* SiH2(NEt2)2 adsorbed on bare β-Si3N4(0001), coverage 0.67 per nm², intact: r²SCAN+rVV10 (remark: partly dissociated, with a bond stretched by over 18%; the surface is metastable, as it has a lower form; at best metastable, as a reacted form is lower in r2SCAN+rVV10) shortest bond from adsorbate N to surface Si 1.81 Å, shortest bond from adsorbate Si to surface N 1.76 Å, largest change in Si-N bond length on adsorption 0.416 Å, largest change in C-N bond length on adsorption 0.062 Å, largest change in Si-H bond length on adsorption -0.021 Å
* SiMe3(NMe2) adsorbed on bare Si(111), with adatoms and rest atoms (2×2), coverage 0.65 per nm², intact: r²SCAN+rVV10 shortest bond from adsorbate N to surface Si 1.96 Å, largest change in Si-N bond length on adsorption 0.126 Å, largest change in C-N bond length on adsorption 0.044 Å, largest change in Si-C bond length on adsorption -0.016 Å
* SiH2N(C(CH3)(NCH3))(CH3) adsorbed on Ni/Si-terminated NiSi(010) (axes b < a < c): rev-vdW-DF2 shortest bond from adsorbate N to surface Si 1.77 Å, shortest bond from adsorbate C to surface Si 2.02 Å, shortest bond from adsorbate N to surface Ni 2.14 Å, shortest bond from adsorbate Si to surface Si 2.29 Å, shortest bond from adsorbate Si to surface Ni 2.35 Å, shortest bond from adsorbate H to surface Ni 1.71 Å